| Formula | Space group | System | Method | Remark | Engineering shear strain at the peak stress [%] |
|---|---|---|---|---|---|
| calcium oxide (CaO) | No. 225 | in shear on (110) along [1-10], other stresses relaxed | r2SCAN | not checked against measurements; in r2SCAN an instability sets in before the peak | 24.5 |
| molybdenum disilicide (MoSi2) | No. 180 | C40 structure, in shear on (11-21) along [1-100], other stresses relaxed | RPBE | not checked against measurements; treated as a metal, though r2SCAN gives it a small gap | 19.6 |
| nickel trialuminide (NiAl3) | No. 62 | cementite-type structure, axes c < a < b, in shear on (010) along [100], other stresses relaxed | PBEsol | not checked against measurements | 21 |
| titanium disilicide (TiSi2) | No. 63 | C49 structure, axes a < c < b, in shear on (001) along [100], other stresses relaxed | r2SCAN | not checked against measurements; in r2SCAN an instability sets in before the peak | 21 |